Simulation summary

With LDA, we obtain for trigonal SrAg2Se2 (space group P-3m1) a hole mass (harmonic mean over directions) of 0.150 m_e, a shear modulus (Hill average) of 15.43 GPa, a Young's modulus (Hill average) of 42.87 GPa, an elastic constant C11 of 102.0 GPa and an elastic constant C12 of 50.01 GPa. Calculations on tetragonal PtSeO4 (space group I-4) with SCAN yield a hole mass (harmonic mean over directions) of 2.443 m_e. Calculations on monoclinic Sr2Sc2O5 (space group C2/m) with r²SCAN yield a hole mass (harmonic mean over directions) of 1.456 m_e. With LDA, we obtain for trigonal NaScS2 (space group P-3m1) a hole mass (harmonic mean over directions) of 0.462 m_e. Calculations on tetragonal AlPS4 (space group I-4) with TASK (remark: doubtful) yield a hole mass (harmonic mean over directions) of 1.106 m_e. Calculations on CaAl2ZrO6 (space group R3) with LDA yield a hole mass (harmonic mean over directions) of 1.775 m_e. Calculations on tetragonal CaMgSi2P4 (space group I-4) with r²SCAN yield a hole mass (harmonic mean over directions) of 0.507 m_e and a highest zone-centre vibration of the computed cell of 509.6 cm⁻¹. With r²SCAN, we obtain for SnSbAsO6 (space group P312) a hole mass (harmonic mean over directions) of 0.577 m_e. Calculations on triclinic Ba4Sn2SeS7 (space group P1) with GAM yield a hole mass (harmonic mean over directions) of 1.071 m_e. With mBEEF, we obtain for monoclinic Y2HfTiN2O4 (space group C2) a hole mass (harmonic mean over directions) of 1.122 m_e. With LDA, we obtain for cubic SrCaAuBi (space group F-43m) (remark: doubtful: the gap is so narrow that the bands may be inverted) a hole mass (harmonic mean over directions) of 0.111 m_e. With GGA-PBEsol, we obtain for rhombohedral Ti2Si3C5 (space group R3m) a hole mass (harmonic mean over directions) of 0.759 m_e, a shear modulus (Hill average) of 86.48 GPa, a Young's modulus (Hill average) of 226.4 GPa, an elastic constant C11 of 372.0 GPa and an elastic constant C12 of 111.8 GPa.